{"compound": "MgO (magnesium oxide)", "system": "V_Mg-Ti_Mg, charge -1, spin 1/2, about Cs symmetry, nucleus: Mg with 6 O at 2.09 to 2.12 Å, 3.04 Å from the atom with the most spin, mean of 2 alike", "method": "r2SCAN on HSE06 geometries", "remark": "the isotropic part lacks core polarization", "²⁵Mg isotropic hyperfine coupling constant [MHz]": -0.38, "axial component b of the ²⁵Mg hyperfine tensor (A_∥ = A_iso + 2b) [MHz]": -0.15}